Within PBE+D3(BJ), an isolated sheet of HfZrSe2Te2 (#6) (1 monolayer) (remark: doubtful: the k-mesh, or the interpolation on it, may be too coarse) is found to have an electronic DOS in a window of about ±0.2 eV centered on the Fermi energy of 0.201 states/eV per atom.
Within HSE06@PBE, the (010) surface of Ge5STe4 (Cm) (4.2 Å film) is found to have a theoretical Eg (direct) of 1.276 eV.
The V_F^0 defect (site 3 of 4) in CsP4F13 (#82) (36 atoms/cell) was studied in PBE (remark: doubtful), where its net spin magnetization integrated over the cell equals 0.333 Bohr magnetons and its maximum local spin moment equals 0.017 Bohr magnetons.
Within r2SCAN, the (110) MoRuSi surface (#216) (film thickness 4.1 Å) is found to have a work function Φ of 4.33 eV.